DFT results

Crystal, Space group, Theory, Remark, Result
Ca5Pt4Ag, P4/mmm, r2SCAN meta-GGA, -, mean Bader charge (Ca) 1.36 e; mean Bader charge (Pt) -1.46 e; mean Bader charge (Ag) -0.99 e
HfRh3Ga2, P-3m1, r2SCAN meta-GGA, elastically unstable, density 11.8 g/cm³